Simulation summary

Calculations on O interstitial near the amorphous Al<sub>2</sub>O<sub>3</sub>/amorphous InGaZn<sub>4</sub>O<sub>7</sub> interface (0.3 Å into the amorphous Al2O3 from interface 2, bonded to 3 Al at charge 0, bonded to 3 Al at charge -2) with HSE (remark: one site in one model; shallow levels aren't counted; the defect moves or rebonds away from this site) yield a stable charge with the Fermi level at the VBM of amorphous InGaZn4O7 of 0.00 e and a stable charge with the Fermi level at the CBM of amorphous InGaZn4O7 of -2 e.